zinc-blende beryllium sulphide was studied in HSE06 (remark: doubtful: it includes the strain energy of another functional's geometry), where its energy relative to wurtzite equals -6.93 meV atom⁻¹.

cadmium(II) oxide (CdO) (Pm-3m, No. 221) was studied in LDA (remark: doubtful: it includes the strain energy of another functional's geometry), where its energy relative to wurtzite equals 244.8 meV atom⁻¹.